Simulation summary

AM05 run on Sr2Mg2Au2SiGe3 (space group C2) (remark: doubtful: it includes the strain energy of another functional's geometry) finished: ΔE_mix vs. I-4m2 SrMgAuSi2 and I-4m2 SrMgAuGe2 = -1.119 meV per atom